Crystal; Space group; Theory; L* (CIELAB colour); CIELAB a*; Yellowness (b*); CIE 1976 a,b chroma
orthorhombic Sr3Pd2Cu3; No. 63; DFT-r2SCAN; 74; 0.00; 2; 2
orthorhombic Mg3Hf2Zr2; No. 65; DFT-r2SCAN; 86; -2; 3; 4
orthorhombic La4Ni3Ir; No. 25; DFT-r2SCAN; 80; -1; 2; 3
orthorhombic BaPd2Si; No. 63; DFT-r2SCAN; 74; 1; 4; 4
rhombohedral Na6Au2Ga; No. 166; DFT-r2SCAN; 71; 12; -12; 17
tetragonal Fe4Co5; No. 139; DFT-r2SCAN; 76; 3; 1; 3
TaAlB; Cmcm; DFT-r2SCAN; 71; -1; -5; 6
orthorhombic MgZrZn6; No. 38; DFT-r2SCAN; 82; -1; 1; 1
tetragonal MgRuAl; No. 107; DFT-r2SCAN; 71; 1; -4; 5
Cu2Au6Ga; P42/mnm; DFT-r2SCAN; 84; 10; 13; 16
tetragonal Mg2AgAu4Zn; No. 123; DFT-r2SCAN; 92; -1; 0.00; 1
tetragonal PuAuBi2; No. 129; r2SCAN+rVV10; 81; -1; 1; 1